CuAuRe2O8 in I-4 was studied in SevenNet-l3i5 (machine-learned potential), where its ΔEf equals -1.1 eV per atom.
YAu2Si2 in I4/mmm was studied in GGA-PBEsol, where its ΔEf equals -0.6 eV per atom.
ordered ZnS0.25Se0.75 in Pm was studied in LDA (remark: doubtful: it includes the strain energy of another functional's geometry), where its ΔEf equals -0.7 eV per atom.
Pb2Ga in I4/mmm was studied in GGA-PBEsol, where its ΔEf equals 0.0 eV per atom.
Within MACE-MPA-0 (machine-learned potential), Ru7Co in P4/mmm is found to have a ΔEf of 0.1 eV per atom.
Within SevenNet-0 (machine-learned potential), Ti2W2Co5Ni in P4/mmm is found to have a ΔEf of -0.1 eV per atom.
Within LDA, Mo2SSe2Te in Pm (remark: doubtful: it includes the strain energy of another functional's geometry) is found to have a ΔEf of -0.7 eV per atom.
When ZrSiO4 (phase not stated) is measured, the formation enthalpy is -2033.4 kJ/mol (298 K). Within GGA-PBE, zirconium silicate (ZrSiO4) in P312 is found to have a ΔEf of -3.0 eV per atom.